Calculated properties

Crystal; Symmetry; Functional; Remark; Enthalpy of formation [eV per atom]
Cd2Si2PAs3; C2; GGA-PBEsol; -; -0.13
Mg6TiO8; Fm-3m; LDA; -; -3.11
V6PtAl; Pm-3; AM05; -; -0.32
Sr2MgZr3N6; C2/m; GGA-PBEsol; -; -1.44
LaCuNiGe2; I-4m2; r²SCAN; -; -0.65
CsCuI2; P4/nmm; PET-MAD-S 1.6 (machine-learned potential); -; -1.05
CdHg2ZnTe4; I-4; r²SCAN; -; -0.38
Ba2ZnAsP; Ima2; HSE06; -; -1.08
Al3GaP2Sb2; Pm; PET-MAD-S 1.6 (machine-learned potential); -; -0.40
PtRuCuAl3; Pmm2; r²SCAN-L; doubtful: it includes the strain energy of another functional's geometry; -0.27
AgAuCdSiS4; I-4; r²SCAN+SOC; -; -0.48
CaAuMgSi2; I-4m2; r²SCAN; -; -0.52